Computed values

amorphous Ga2O3, O atom (neighbours Ga at 1.86 Å (which has 5 O), Ga at 1.86 Å (5 O), Ga at 1.90 Å (5 O); H at 2.23 Å; 2.23 Å from the defect) at interstitial H (charge 0; as unbonded H; nearest metals Ga at 2.4 Å, Ga at 2.7 Å, Ga at 2.8 Å, Ga at 2.9 Å and Ga at 3.0 Å); HSE06 on r2SCAN geometries (remark: a learned potential made the glass; this form is never the stable one in HSE06); isotropic hyperfine interaction constant of the ¹⁷O nucleus -42.9 MHz; smallest-magnitude principal value of the ¹⁷O hyperfine tensor -32.9 MHz; intermediate-magnitude principal component of the oxygen-17 hyperfine interaction -33.1 MHz; ¹⁷O hyperfine principal value (largest in magnitude) -62.6 MHz
melt-quenched amorphous InGaZnO4 (quench rate 3 K/ps), O atom (neighbours Ga at 1.84 Å (which has 4 O), Zn at 1.94 Å (4 O), In at 2.09 Å (5 O); 2.54 Å from the defect) at interstitial H (charge 0; as H on metal; nearest metals Zn at 1.8 Å, Ga at 2.7 Å, Zn at 2.8 Å, Ga at 3.1 Å and Ga at 3.2 Å); HSE06 on r2SCAN geometries (remark: a learned potential made the glass; this form is never the stable one in HSE06); isotropic hyperfine interaction constant of the ¹⁷O nucleus -38.8 MHz; smallest-magnitude principal value of the ¹⁷O hyperfine tensor -30.6 MHz; intermediate-magnitude principal component of the oxygen-17 hyperfine interaction -30.7 MHz; ¹⁷O hyperfine principal value (largest in magnitude) -54.9 MHz
amorphous Ga-Zn oxide (Ga:Zn = 1:5), O atom (neighbours Zn at 1.83 Å (which has 3 O), Zn at 1.93 Å (4 O), Zn at 1.94 Å (4 O); 3.13 Å from the defect) at an O vacancy (charge +1; the missing O was bonded to 1 Ga and 3 Zn; nearest metals Ga at 1.7 Å, Zn at 1.9 Å, Zn at 2.5 Å, Zn at 2.7 Å and Ga at 3.2 Å); HSE06 on r2SCAN geometries (remark: not checked against measurements; a learned potential made the glass; this form is never the stable one in HSE06); isotropic hyperfine interaction constant of the ¹⁷O nucleus -44.3 MHz; smallest-magnitude principal value of the ¹⁷O hyperfine tensor -30.2 MHz; intermediate-magnitude principal component of the oxygen-17 hyperfine interaction -30.4 MHz; ¹⁷O hyperfine principal value (largest in magnitude) -72.2 MHz
a-In–Ga–Zn–O with cation ratio In:Ga:Zn = 1:4:1, O atom (neighbours Ga at 1.87 Å (which has 4 O), Zn at 2.01 Å (4 O), Ga at 2.26 Å (5 O), In at 2.36 Å (5 O); H at 2.28 Å; 2.28 Å from the defect) at interstitial H (charge 0; as H on metal; nearest metals Zn at 1.7 Å, Zn at 1.8 Å, Ga at 2.9 Å, Ga at 3.0 Å and In at 3.1 Å); LAK on r2SCAN geometries (remark: a learned potential made the glass; the structure isn't a minimum in HSE06; this form is never the stable one in HSE06); isotropic hyperfine interaction constant of the ¹⁷O nucleus -57.0 MHz; smallest-magnitude principal value of the ¹⁷O hyperfine tensor -32.0 MHz; intermediate-magnitude principal component of the oxygen-17 hyperfine interaction -32.0 MHz; ¹⁷O hyperfine principal value (largest in magnitude) -107 MHz
a-In–Ga–Zn–O with cation ratio In:Ga:Zn = 1:3:6, O atom (neighbours Zn at 1.94 Å (which has 4 O), Zn at 1.97 Å (4 O), In at 2.04 Å (4 O); 2.31 Å from the defect) at interstitial H (charge 0; as H on metal; nearest metals Zn at 1.7 Å, In at 2.3 Å, Zn at 2.5 Å, Ga at 2.6 Å and Ga at 3.2 Å); r2SCAN (remark: a learned potential made the glass; the structure isn't a minimum in HSE06; this form is never the stable one in HSE06); isotropic hyperfine interaction constant of the ¹⁷O nucleus -50.0 MHz; smallest-magnitude principal value of the ¹⁷O hyperfine tensor -8.0 MHz; intermediate-magnitude principal component of the oxygen-17 hyperfine interaction -9.0 MHz; ¹⁷O hyperfine principal value (largest in magnitude) -131 MHz
a-In–Ga–Zn–O with cation ratio In:Ga:Zn = 2:1:3, O atom (neighbours Ga at 1.86 Å (which has 3 O), Ga at 1.88 Å (4 O), In at 2.13 Å (5 O), In at 2.49 Å (5 O); 3.24 Å from the defect) at an O vacancy holding one H (charge 0; as H on metal; the missing O was bonded to 1 In and 3 Zn; nearest metals Zn at 1.9 Å, Zn at 2.2 Å, In at 2.2 Å, Zn at 2.4 Å and Zn at 3.2 Å); LAK on r2SCAN geometries (remark: not checked against measurements; a learned potential made the glass; it may ionize in a larger cell; this form is never the stable one in HSE06); isotropic hyperfine interaction constant of the ¹⁷O nucleus -78.6 MHz; smallest-magnitude principal value of the ¹⁷O hyperfine tensor -69.8 MHz; intermediate-magnitude principal component of the oxygen-17 hyperfine interaction -70.0 MHz; ¹⁷O hyperfine principal value (largest in magnitude) -96.1 MHz
a-In–Ga–Zn–O with cation ratio In:Ga:Zn = 1:3:2, O atom (neighbours Zn at 1.99 Å (which has 5 O), Zn at 2.00 Å (4 O), Zn at 2.05 Å (4 O), In at 2.19 Å (5 O); 3.87 Å from the defect) at an O vacancy holding one H (charge 0; as H on metal; the missing O was bonded to 1 In and 3 Ga; nearest metals Ga at 1.7 Å, In at 2.2 Å, Ga at 2.3 Å, Ga at 2.4 Å and Ga at 3.0 Å); HSE06 on r2SCAN geometries (remark: not checked against measurements; a learned potential made the glass; this form is never the stable one in HSE06); isotropic hyperfine interaction constant of the ¹⁷O nucleus -26.4 MHz; smallest-magnitude principal value of the ¹⁷O hyperfine tensor -19.1 MHz; intermediate-magnitude principal component of the oxygen-17 hyperfine interaction -19.2 MHz; ¹⁷O hyperfine principal value (largest in magnitude) -41.0 MHz
a-In–Ga–Zn–O with cation ratio In:Ga:Zn = 1:1:2, O atom (neighbours Zn at 1.95 Å (which has 4 O), In at 2.16 Å (5 O), In at 2.17 Å (5 O); 3.26 Å from the defect) at an O vacancy holding one H (charge 0; as H on metal; the missing O was bonded to 1 In, 1 Ga and 2 Zn; nearest metals In at 2.0 Å, In at 2.0 Å, Zn at 2.1 Å, Ga at 2.6 Å and Zn at 3.3 Å); HSE06 on r2SCAN geometries (remark: not checked against measurements; a learned potential made the glass; it may ionize in a larger cell; this form is never the stable one in HSE06); isotropic hyperfine interaction constant of the ¹⁷O nucleus -89.0 MHz; smallest-magnitude principal value of the ¹⁷O hyperfine tensor -81.0 MHz; intermediate-magnitude principal component of the oxygen-17 hyperfine interaction -81.0 MHz; ¹⁷O hyperfine principal value (largest in magnitude) -106 MHz
amorphous Ga-Zn oxide (Ga:Zn = 1:1), O atom (neighbours Ga at 1.85 Å (which has 4 O), Ga at 1.86 Å (3 O), Zn at 2.00 Å (5 O); 3.38 Å from the defect) at an O vacancy (charge +1; the missing O was bonded to 2 Ga and 2 Zn; nearest metals Zn at 1.9 Å, Ga at 2.0 Å, Ga at 2.5 Å, Zn at 2.6 Å and Zn at 3.1 Å); HSE06 on r2SCAN geometries (remark: not checked against measurements; a learned potential made the glass; this form is never the stable one in HSE06); isotropic hyperfine interaction constant of the ¹⁷O nucleus -27.6 MHz; smallest-magnitude principal value of the ¹⁷O hyperfine tensor -17.6 MHz; intermediate-magnitude principal component of the oxygen-17 hyperfine interaction -17.7 MHz; ¹⁷O hyperfine principal value (largest in magnitude) -47.6 MHz
a-In–Ga–Zn–O with cation ratio In:Ga:Zn = 1:2:1, O atom (neighbours Ga at 1.92 Å (which has 4 O), In at 2.14 Å (4 O), In at 2.17 Å (6 O); 1.97 Å from the defect) at an O vacancy holding one H (charge 0; as H on metal; the missing O was bonded to 1 In and 2 Ga; nearest metals In at 1.7 Å, Ga at 1.8 Å, In at 2.7 Å, Ga at 2.8 Å and Ga at 3.3 Å); LAK on r2SCAN geometries (remark: not checked against measurements; a learned potential made the glass; it may ionize in a larger cell; this form is never the stable one in HSE06); isotropic hyperfine interaction constant of the ¹⁷O nucleus -71.0 MHz; smallest-magnitude principal value of the ¹⁷O hyperfine tensor -56.0 MHz; intermediate-magnitude principal component of the oxygen-17 hyperfine interaction -56.0 MHz; ¹⁷O hyperfine principal value (largest in magnitude) -100 MHz
a-In–Ga–Zn–O with cation ratio In:Ga:Zn = 5:1:6, O atom (neighbours Zn at 1.98 Å (which has 4 O), Zn at 1.99 Å (5 O), Zn at 2.04 Å (4 O), In at 2.20 Å (5 O); 2.46 Å from the defect) at interstitial H (charge 0; as H on metal; nearest metals Zn at 1.7 Å, In at 2.5 Å, Zn at 3.1 Å, In at 3.1 Å and In at 3.3 Å); HSE06 on r2SCAN geometries (remark: a learned potential made the glass; the structure isn't a minimum in HSE06; this form is never the stable one in HSE06); isotropic hyperfine interaction constant of the ¹⁷O nucleus -36.2 MHz; smallest-magnitude principal value of the ¹⁷O hyperfine tensor -17.3 MHz; intermediate-magnitude principal component of the oxygen-17 hyperfine interaction -17.6 MHz; ¹⁷O hyperfine principal value (largest in magnitude) -73.8 MHz
a-In–Ga–Zn–O with cation ratio In:Ga:Zn = 1:1:4, O atom (neighbours Zn at 1.95 Å (which has 3 O), Zn at 1.95 Å (4 O), Zn at 1.96 Å (4 O), Zn at 2.18 Å (5 O); 3.51 Å from the defect) at an O vacancy (charge +1; the missing O was bonded to 4 Zn; nearest metals Zn at 2.0 Å, Zn at 2.1 Å, Zn at 2.2 Å, Zn at 3.2 Å and Zn at 3.3 Å); LAK on r2SCAN geometries (remark: not checked against measurements; a learned potential made the glass; this form is never the stable one in HSE06); isotropic hyperfine interaction constant of the ¹⁷O nucleus -39.8 MHz; smallest-magnitude principal value of the ¹⁷O hyperfine tensor -31.7 MHz; intermediate-magnitude principal component of the oxygen-17 hyperfine interaction -32.0 MHz; ¹⁷O hyperfine principal value (largest in magnitude) -55.8 MHz